Simulation summary

Formula; Case; Theory; Remark; Harmonic vibrational wavenumber ν̃ [cm^-1]
SiO2(101) (α-cristobalite, 4.9 single silanols/nm²); "band of the Hf-O stretch of OH bonded to Hf (mixed with the motion of the slab's own bonds; the highest in wavenumber of 3 such; one mode per cell) at the reacting site before the step Hf-O-H* + SiCl4 → Hf-O-SiCl3* + HCl (earlier: HfCl4 binds at O-H and loses Cl as HCl, then H2O replaces the grafted group's Cl with OH, releasing HCl (three times)), cell area 1.6 nm²"; DFT (PBEsol); "such values missed their lab check in r2SCAN+rVV10; less sure, as it couples to atoms that were held"; 698
otherwise chlorine-saturated 2×1 silicon (001) surface; band of the Si-H stretch of SiH bonded to three Si (one mode per cell) at the reacting site after the step H2Se(g) → SeH* + H* (at the two atoms of one dimer (bare Si and bare Si)), cell area 2.4 nm²; DFT (PBEsol); the product may have lower forms; 2123